| Crystal | System | Functional | Remark | Tilt angle of the tails relative to the surface normal [deg] |
|---|---|---|---|---|
| clean Al(111) | ordered monolayer of the phosphonic acid C6H6F9O3P (R-PO(OH)2 → RPO3H* + ½ H2, R = 1H,1H,2H,2H-perfluorohexyl), molecular coverage 2.42 nm⁻², 1 per periodic cell | rev-vdW-DF2 | this kind of calculation missed its lab check; such tilts were far too large | 49 |